DFT results

Formula	Symmetry	System	Functional	Remark	Result
barium aluminum niobate	P4/mmm	-	DFT (r2SCAN)	-	lattice constant a 4.012 Å; lattice constant c 7.998 Å; density 6.328 g/cm³; mean distance to the nearest neighbour 2.134 Å; mean distance from Ba to its 12 nearest neighbours 2.839 Å
titanium disulphide	P-3m1	ultrathin sheet, 3 layers	PBE+D3(BJ)	-	work function 5.82 eV
Cd4HgSe3Te2	Cm	-	DFT (r2SCAN)	-	density 6.029 g/cm³; mean distance to the nearest neighbour 2.698 Å; lattice constant a 23.20 Å; lattice constant b 4.475 Å; lattice constant c 6.295 Å; β of the conventional cell 105.7 °
AlGaP2	R3m	Se-on-P substitution (next to 3 Al and 1 Ga), under +4.5% of biaxial strain in the (0001) plane ({111} on the underlying cubic axes), 1 in 14	PW91	doubtful: it includes the strain energy of another functional's geometry	substitution energy 0.53 eV
TiP-type zirconium monoarsenide	-	P-on-As substitution (site 1 of 2), 1 in 16	DFT (r2SCAN)	-	density of states within about 0.4 eV of the Fermi level 0.332 states/eV per atom
Ge2Si3 (110) surface	C2/m	7.7 Å film, hydrogen-capped	PBE0@PBE	-	calculated smallest direct gap 2.945 eV
CdHgTe2	P-4m2	Sb-on-Te substitution, 1 in 16	PET-OMAD-S (machine-learned potential)	-	substitution energy 0.96 eV
B1 caesium fluoride	-	neutral missing F atom, 32-atom cell	DFT (PBE)	-	mean outward shift of the defect site's first shell of neighbours 0.104 Å; largest shift of a host atom 0.104 Å